{"formula": "C1 Ge7", "sg": "P-43m, no. 215", "case": "neutral Ge monovacancy (VGe) (next to 1 C), simulation box of 32 atoms", "xc": "PBEsol", "DOS within ~0.4 eV of EF [states/eV per atom]": 0.280}
{"formula": "Mo3 Ru7 Ti3", "sg": "R3m, no. 160", "case": "W-for-Mo substitution (WMo) (next to 4 Mo and 12 Ru), substituted fraction x = 1/12", "xc": "r2SCAN+SOC", "DOS within ~0.4 eV of EF [states/eV per atom]": 1.123}
{"formula": "Cu2 Ge1 La2 Sn1", "sg": "P-6m2, no. 187", "xc": "TM", "DOS within ~0.4 eV of EF [states/eV per atom]": 0.533}
{"formula": "θ-TaN", "sg": "P-6m2", "case": "V substituting for Ta, 1 in 18", "xc": "PBEsol", "DOS within ~0.4 eV of EF [states/eV per atom]": 0.072}